First-principles data

Compound & Case & Method & Remark & Result \\
\hline
AlMe3 adsorbed on hydroxylated bixbyite Y2O3(111), with 3.1 bridging OH per nm² & coverage 0.52 per nm², intact & RPA@PBEsol//r2SCAN+rVV10 & not checked against measurements; counts from the monomer, though the vapour can be largely dimers & adsorption energy (negative if bound) -2.46 eV \\
AlMe3 adsorbed on AlN(0001), with OH on three in four of the top Al atoms and H2O on the rest & adsorbed as the whole molecule, 1.00 per square nanometre & RPBE-D3//r2SCAN+rVV10 & not checked against measurements; the slab has an unscreened polarization field; counts from the monomer, though the vapour can be largely dimers; the surface is metastable, as it has a lower form & adsorption energy (negative if bound) -1.01 eV \\
MeSO3H adsorbed on Si(100)-(2×1), with one H on each dimer atom & adsorbed as the whole molecule, 0.85 per square nanometre & ωB97M-V//r2SCAN+rVV10 & not checked against measurements & adsorption energy (negative if bound) -0.49 eV \\
Al(CH3)3 adsorbed on F-precovered Mo(110) with 10.7 F atoms per nm² & surface cell area 1.12 nm² & optB88-vdW//rev-vdW-DF2 & the same calculation in rev-vdW-DF2 missed its lab check on clean surfaces; the layer rearranges into a higher form than its reference, and a lower one may exist; the layer has a lower arrangement that the search missed & adsorption energy (negative if bound) -1.54 eV \\
CH2CHCHCO/Ir(211) & - & RPBE//rev-vdW-DF2 & the same calculation in rev-vdW-DF2 missed its lab check & adsorption energy (negative if bound) -2.43 eV; formation energy (against CH4(g), H2O(g) and H2(g)) 4.29 eV \\
Hacac adsorbed on Al/Rh-terminated RhAl(110) & Hacac: acetylacetone (enol) & rev-vdW-DF2 & this method missed its lab check & adsorption energy (negative if bound) -1.20 eV; formation energy (against CH4(g), H2O(g) and H2(g)) 4.10 eV \\
EtSH adsorbed on fluorinated α-Al2O3(0001), with 15.3 bridging F per nm² & adsorbed as the whole molecule, 0.73 per square nanometre & ωB97M-V//r2SCAN+rVV10 & not checked against measurements & adsorption energy (negative if bound) -0.30 eV \\
Ti(OMe)4 adsorbed on α-quartz SiO2(0001) with 9.7 geminal silanols per nm² & adsorbed as the whole molecule, 0.70 per square nanometre & rev-vdW-DF2//r2SCAN+rVV10 & the same calculation in r2SCAN+rVV10 missed its lab check; counts from the monomer, though the vapour can be largely dimers & adsorption energy (negative if bound) -0.81 eV \\
Ta(NMe2)5 adsorbed on hydroxylated monoclinic HfO2(-111), with 2.3 terminal OH, 2.3 bridging OH and 2.3 H2O per nm² & adsorbed as the whole molecule, 0.76 per square nanometre & rev-vdW-DF2//r2SCAN+rVV10 & not checked against measurements & adsorption energy (negative if bound) -0.74 eV \\
borazine adsorbed on bare Cu(111) & coverage 1.14 per nm², intact & r2SCAN+rVV10 & this method missed its lab check & adsorption energy (negative if bound) -1.00 eV \\
HBr bound to hydroxylated monoclinic ZrO2(-111), areal density of bridging OH 4.5/nm² & adsorbed as the whole molecule, 0.75 per square nanometre & RPA+rSE@PBEsol//r2SCAN+rVV10 & not checked against measurements; at best metastable, as a reacted form is lower in r2SCAN+rVV10 & adsorption energy (negative if bound) -0.44 eV \\
Si2H6* on Ru(0001) at an acac precoverage of 1.9 nm⁻² & 1.59 nm² cell, acac: acetylacetonate & rev-vdW-DF2 & this method missed its lab check on clean surfaces; an adsorbate has partly split; it may split as it lands & adsorption energy (negative if bound) -4.64 eV \\
SiO adsorbed on Al-terminated θ-CuAl2(001) & - & RPBE//rev-vdW-DF2 & the same calculation in rev-vdW-DF2 missed its lab check & adsorption energy (negative if bound) -2.17 eV; formation energy (against H2O(g), SiH4(g) and H2(g)) -0.82 eV \\
SiMeCl3 adsorbed on hydroxylated anatase TiO2(001), with 4.7 terminal OH per nm² & coverage 0.78 per nm², intact & ωB97M-V//r2SCAN+rVV10 & not checked against measurements; the real surface's reconstruction is left out & adsorption energy (negative if bound) -0.84 eV \\
tBuNH2 adsorbed on β-Si3N4(0001) with 6.0 NH2 and 6.0 NH per nm² & adsorbed as the whole molecule, 0.67 per square nanometre & r2SCAN+rVV10 & not checked against measurements & adsorption energy (negative if bound) -0.51 eV \\
HCN adsorbed on the Si-terminated (10-11) surface of hexagonal MoSi2 & - & rev-vdW-DF2 & this method missed its lab check & adsorption energy (negative if bound) -2.09 eV; formation energy (against CH4(g), NH3(g) and H2(g)) 1.12 eV \\